Simulation summary

Task: estimate the HSE06 on r²SCAN geometries result for an In atom (neighbours O at 2.06, 2.06, 2.07 and 2.07 Å; nearest metal Ga at 3.18 Å; 4.78 Å from the defect) at an O vacancy (charge +1; the missing O was bonded to 1 In, 1 Ga and 1 Zn; nearest metals Ga at 1.9 Å, Zn at 2.3 Å, In at 2.6 Å, Zn at 3.0 Å and In at 3.5 Å) in amorphous phase of In-Ga-Zn-O with 4:2:3 cation stoichiometry (remark: not checked against measurements; a learned potential made the glass; it may ionize in a larger cell; this method's Ga and In couplings were 30 to 70% too small in two measured radicals; the isotropic part lacks core polarization; this form is never the stable one in HSE06).
Answer: Fermi contact term for ¹¹⁵In 130 MHz, weakest principal hyperfine coupling to the indium-115 nucleus 128 MHz, principal ¹¹⁵In hyperfine coupling constant of intermediate magnitude 128 MHz and ¹¹⁵In hyperfine interaction along the principal axis of strongest coupling 133 MHz

Q: What does LAK ΔSCF on r²SCAN geometries give for an In atom (neighbours O at 2.05, 2.14, 2.19, 2.20 and 2.54 Å; H at 1.86 Å; nearest metal In at 3.13 Å; 1.86 Å from the defect) at interstitial H (charge -1; as H on metal; nearest metals In at 1.9 Å, In at 1.9 Å, In at 2.7 Å, In at 2.7 Å and In at 3.4 Å) in amorphous In2O3 (a-In2O3) (remark: not checked against measurements; a learned potential made the glass; usually not the lowest form at this charge; includes a lasting rearrangement of the glass; without the cell's charged background, about 0.2 eV higher per unit of positive charge)?
A: The XPS chemical shift ΔE_b of the In 3d level relative to its mean in the defect-free film is -0.46 eV.

Task: estimate the harmonic transition-state theory on rev-vdW-DF2 result for CHOH* -> COH* + H* on RhSi(011) with the MnP structure, Si-terminated, in the b < a < c setting (remark: this method missed its lab check on barriers).
Answer: log10 of the forward rate constant in s⁻¹ at 200 °C -0.4, log10 of the forward rate constant in s⁻¹ at 300 °C 2.0, log10 of the forward rate constant in s⁻¹ at 400 °C 3.7 and log₁₀(k_−1/s⁻¹), reverse step, per site with θ = 1 for each reacting adsorbate, T = 300 °C 7.9

Q: What does r²SCAN+rVV10 give for a full inhibitor layer of 3-hexyne (bound by hexyne + H* → C6H11*) on Mo native oxide, modeled as a-MoO3 with 4.1 OH/nm² (1.46 nm² cell, 2.7 molecules per nm²) (remark: one patch of a glass that a learned potential made)?
A: The slab E_HOMO (vacuum level = 0) is -5.37 eV and the conduction band minimum of the slab relative to vacuum is -4.30 eV.

Task: estimate the ωB97M-V/SMD//B3LYP-D4 result for the aqueous cleavage of the Si-O bond of Si(CH3)3-OSiH3 (a cluster model of a low-k organosilicate) by H2O2 (keeping its O-O bond) (3 further explicit waters, etchant at 1 mol/L, associative path) (remark: this method missed its lab check; the change with temperature is unreliable).
Answer: Gibbs free energy of activation ΔG‡ at 80 °C for the greatest climb from the reactants or any previously reached minimum 147.8 kJ/mol and log10 of the Eyring rate constant per bond (s⁻¹) at 80 °C and 1 M etchant -9.0

Task: estimate the RPBE on rescaled PBEsol geometries result for the solute In on the (100) surface of Cu (Fm-3m) (unreconstructed, with the step along [011], on the vicinal (9 -1 1) surface with terraces 11.4 Å wide, one In per 7.6 Å of step) (remark: not checked against measurements; the binding is too near zero to tell its sign).
Answer: energy gain on moving from the preferred terrace site to the preferred step site (positive if more stable at the step) 0.05 eV, step energy change Δβ per unit length (In moved from terrace to step) -7 meV/Å, dilute-limit Boltzmann estimate of log10(best step site occupancy/best terrace site occupancy) at 25 °C 0.9, dilute-limit Boltzmann estimate of log10(best step site occupancy/best terrace site occupancy) at 200 °C 0.6 and dilute-limit Boltzmann estimate of log10(best step site occupancy/best terrace site occupancy) at 400 °C 0.4

Task: estimate the scalar-relativistic r²SCAN result for a single gas-phase pair of neutral Mo and In atoms (lowest electronic state found, head-on collision, by centre-of-mass energy) (remark: not checked against measurements).
Answer: distance of closest approach at 1000 eV 0.700 Å and distance of closest approach at 3000 eV 0.498 Å

Q: What does BEEF-vdW on rev-vdW-DF2 geometries give for an ordered monolayer of the phosphonic acid C18H39O3P (R-PO(OH)2 → RPO3H* + H*, R = octadecyl, H* on a surface anion) on WO3(001) (monoclinic, clean surface) (3.69 molecules per nm², 2 per cell) (remark: not checked against measurements; protons moved, so the layer isn't quite the equation's product)?
A: The average reaction energy per adsorbate (uncoated surface and gas as reference, negative = favourable) is -2.45 eV.

Task: estimate the B2GP-PLYP-D3(BJ)//ωB97X-D3(BJ) result for gaseous ZnBr2 (name: zinc dibromide) (remark: not checked against measurements).
Answer: adiabatic ionisation energy 10.75 eV, EA_v 0.38 eV, EA_ad 1.19 eV and anion vertical detachment energy 2.35 eV

Q: What does rev-vdW-DF2 give for CC(CF3)O adsorbed on Rh(211)?
A: The shortest interfacial C–Rh bond, adsorbate C to surface Rh is 1.99 Å, the shortest interfacial O–Rh bond, adsorbate O to surface Rh is 2.08 Å, the longest carbon-carbon bond length in the adsorbate is 1.53 Å, the intra-adsorbate C–O bond length is 1.34 Å and the longest C-F bond length in the adsorbate is 1.36 Å.

Task: estimate the r²SCAN-D4//ωB97X-D3(BJ) result for F⁻ production by DEA to gas-phase CHF2CH2 with C2H3F as the neutral fragment (parent molecule: 2,2-difluoroethyl radical) (remark: not checked against measurements).
Answer: thermochemical threshold E_th(0 K) -0.78 eV

Q: What does HSE06 hybrid DFT give for a trivalent silicon defect bonded to three carbon atoms near the interface of SiO2 on the polar faces of 4H-SiC (0.8 Å into the 4H-SiC from interface 1, the Si face, (0001), of 4H-SiC against SiO2, total charge 0, reaction: Si• + NH3 → Si-NH2 + H) (remark: one path at one site in one model; an end point may not be fully relaxed; more than one step, with one saddle converged; not checked against measurements)?
A: The saddle-point energy relative to the neutral dangling bond and NH3 at infinite separation is 2.58 eV.